Computed values

Crystal, Space group, Theory, Volume at 300 K by SCPH in a potential corrected to r2SCAN [Å³ per atom], Anharmonicity σ at 300 K by SCPH in a potential corrected to r2SCAN
Zn2InGaO5, P63/mmc, "self-consistent phonons (a learned potential corrected by r2SCAN, on DFT's structure as the potential relaxed it when warm)", 11.83, 0.24